compound & symmetry & case & theory & formation energy [eV per atom] \\
\hline
Ac₃AgHfS₇ (actinium silver hafnium sulfide) & P6₃, #173 & - & HSE06 & -1.99 \\
RbLuBr₄ (rubidium lutetium bromide) & P2/c, #13 & - & PBE & -1.82 \\
BrNNb & Pmmn, #59 & - & r2SCAN+rVV10 & -1.17 \\
Cr₃Ir₃P₂Si & Amm2, #38 & - & PBE & -0.47 \\
As2Te2Se & Cm & - & r2SCAN & -0.01 \\
SnH₄ (tin hydride) & I4̄2m, #121 & - & rev-vdW-DF2 & 0.27 \\
B₂F₂O₃Sr & Pmn2₁, #31 & - & HSE06 & -3.01 \\
TiRuIrO₆ (titanium ruthenium iridium oxide) & P4₂nm, #102 & - & r2SCAN & -1.77 \\
Nb-Rh compound NbRh₃ & Pm3̄m, #221 & spin-restricted & r2SCAN & -0.57 \\
NbFe₃B₂ (niobium iron boride) & P6/mmm, #191 & - & PBE & -0.36 \\
Ce-Fe-Pd compound CeFe₃Pd₁₂ & R3̄m, #166 & - & r2SCAN & -0.30 \\
ordered Na₀.₈₇₅Li₀.₁₂₅ & Fm3̄m, #225 & - & r2SCAN & 0.02 \\